{"compound": "intermetallic PdPt₃", "space_group": "No. 223", "method": "DFT (PBE)", "density [g cm⁻³]": 17.82, "energy above the convex hull of competing phases [meV atom⁻¹]": 259, "crystal binding energy relative to isolated atoms [eV per atom]": 4.85, "DOS at EF [per eV per atom]": 1.81}
{"compound": "BaSbSe₂F", "space_group": "No. 11", "method": "r²SCAN+rVV10", "density [g cm⁻³]": 5.53, "energy above the convex hull of competing phases [meV atom⁻¹]": 20, "crystal binding energy relative to isolated atoms [eV per atom]": 4.18}
{"compound": "PbNb₂CF₂", "space_group": "No. 164", "method": "DFT (PBEsol)", "density [g cm⁻³]": 7.63, "DOS at EF [per eV per atom]": 0.32}
{"compound": "intermetallic Ca₅Hg₃", "space_group": "No. 140", "method": "r2SCAN meta-GGA", "density [g cm⁻³]": 5.43, "energy above the convex hull of competing phases [meV atom⁻¹]": 8, "crystal binding energy relative to isolated atoms [eV per atom]": 1.96, "DOS at EF [per eV per atom]": 0.80}